A surface As atom (bonded to Ga and 2 In, and to Si of the adsorbate; 0.5 Å below the adsorbate-free surface's top heavy atom) beside reacted Si2Cl6 (split into Cl5Si2 (on As) and Cl (on Ga)) on bare In0.5Ga0.5As(110) surface (adsorbate coverage of 0.69 per nm²) was studied in r2SCAN+rVV10 (remark: the alloy is an ordered stand-in; other products may be lower), where its bond length As-Ga equals 2.57 Å, its shortest bond length As-In equals 2.64 Å, its longest bond length As-In equals 2.66 Å and its bond length As-Si (to the adsorbate) equals 2.30 Å.